Calculated properties

With PET-OMat-S (machine-learned potential), we obtain for Hf2CSi (Pmn21) a B0 of 129 GPa.
With MACE-MPA-0 (machine-learned potential), we obtain for MoFe2Rh (I4/mmm) a B0 of 195 GPa.
Calculations on ZnPbAs2 (R3m) with DFT (PBEsol) yield a B0 of 53 GPa.
With SevenNet-l3i5 (machine-learned potential), we obtain for La6Zn4AlIn (I4/mmm) a B0 of 48 GPa.
With PET-OMat-S (machine-learned potential), we obtain for Al3B4N7 (R3m) a B0 of 257 GPa.
With DFT (PBEsol), we obtain for Ti2ZrMoN4 (P-6m2) a B0 of 287 GPa.
Calculations on YCuSe2 (C2/m) with MACE-MPA-0 (machine-learned potential) yield a B0 of 49 GPa.
With hybrid DFT (HSE06), we obtain for VRuNi (P-6m2) a B0 of 266 GPa.